formula	symmetry	theory	ρ [g/cc]	energy above the convex hull of competing phases [meV per atom]	cohesive energy per atom [eV atom⁻¹]	DOS at the Fermi level [per eV per atom]
Ru<sub>3</sub>Se<sub>5</sub>F<sub>2</sub>	Pca2<sub>1</sub>, #29	r2SCAN+rVV10	7.22	53	4.38	0.12